HSE06 + spin-orbit coupling gives GaAs0.25Sb0.75/AlAs on In0.297Ga0.703As(110) a conduction band offset ΔEc (positive if lower in GaAs0.25Sb0.75) of 0.0697 eV, a valence band offset ΔEv (positive if lower in AlAs) of 1.37 eV, a calculated energy gap of GaAs0.25Sb0.75 of 0.465 eV and a calculated energy gap of AlAs of 1.90 eV. r2SCAN+rVV10 predicts that Fm-3m BaF2(111) on Fm-3m CaF2(110), fit 2 has an ideal work of separation (W_sep) of 0.806 J/m^2, a minimum distance across the interface d_min of 2.24 Å and an interfacial dipole of 0.603 eV. r2SCAN+rVV10 gives CaF2(111) on top of PbTi3O7(001) an ideal work of separation (W_sep) of 1.11 J/m^2, a minimum distance across the interface d_min of 2.03 Å and an interfacial dipole of -0.901 eV. r2SCAN+rVV10 with HSE06 band edges predicts that Pd(111)/rhombohedral Ga2O3(0001) (remark: this method failed a lab check: a barrier's change between two metals on one substrate) has a Schottky barrier height for electrons of 1.84 eV and a Schottky barrier height for holes of 2.80 eV. As measured, Pd on Ga2O3 (β) has a Schottky barrier for electrons of 1.28 eV (single crystal, (010) face, 300 K, C-V). r2SCAN+rVV10 with HSE06 band edges predicts that BaSnO3(100) on Ba2ZnO3(001) has a valence band offset ΔEv (positive if lower in Ba2ZnO3) of -0.0284 eV and a conduction band offset ΔEc (positive if lower in Ba2ZnO3) of -1.91 eV. r2SCAN+rVV10 gives CoSi(111) on top of AlN(0001)B, coincidence cell 2 a minimum distance across the interface d_min of 2.08 Å and an interfacial dipole of -0.0107 eV. r²SCAN gives a (102)-oriented surface of Ta4Hf2N3 in P4_2/mnm a γ_surf of 2.48 J/m^2. r2SCAN+rVV10 with HSE06 band edges predicts that NaBr(110) on RbYS2(10-14), coincidence cell 2 has a valence band offset ΔEv (positive if lower in RbYS2) of -1.82 eV and a conduction band offset ΔEc (positive if lower in RbYS2) of 0.301 eV. r²SCAN predicts that ZnS2 in Pa-3 has a G of 41 GPa and a Young's modulus of 105 GPa. r2SCAN+rVV10 predicts that SnSe2(0001) on top of ZrSe2(0001) has an ideal work of separation (W_sep) of 0.305 J/m^2, a minimum distance across the interface d_min of 3.79 Å and an interfacial dipole of -0.0473 eV. r2SCAN+rVV10 gives Fm-3m Co2MnSi(110) on Pnma SrHfO3(001) a minimum distance across the interface d_min of 1.89 Å and an interfacial dipole of 1.41 eV. r²SCAN predicts that Ga3Ti3HfLu2N3 in Cm has a B0 of 142 GPa.